- a-InGaZnO4 (cooling rate 3 K/ps), O atom (bonded to 1 In, 1 Ga and 1 Zn; 3.74 Å from the defect) at an O vacancy holding one H (charge +1; as H on metal; the missing O was bonded to 2 Ga and 2 Zn; nearest metals Zn at 1.6 Å, Zn at 2.2 Å, Ga at 2.3 Å, Ga at 2.6 Å and Ga at 3.5 Å): DFT (r2SCAN) (remark: not checked against measurements; a learned potential made the glass; without the cell's charged background, about 0.2 eV higher per unit of positive charge; with the core hole its sign may differ) initial-state oxygen 1s core-electron binding energy minus its mean value in the film without defects -0.02 eV, initial-state O 1s core-level binding energy shift relative to the same atom in the defect-free structure 0.00 eV